We ran r²SCAN on the point defect K_{i} in HfO2 in P42/nmc, #137 (remark: this charge state isn't settled) and found that its shortest K–O bond length, q = +1 is 2.32 Å, its shortest K–O bond length, q = 0 is 2.33 Å, its shortest K–O bond length, q = -1 is 2.40 Å and its shortest K–O bond length, q = -2 is 2.37 Å.
We ran rev-vdW-DF2 on Sc in place of one Si atom in the top plane of the Ni/Si-terminated NiSi(010) surface (axes b < a < c) (remark: this method missed its lab check on pure metals) and found that its E_f(Sc_Si) with respect to solid Sc and Si is -0.97 eV and its seg. energy (ref. like site at depth 5.0 Å, negative favors this site) is -1.26 eV.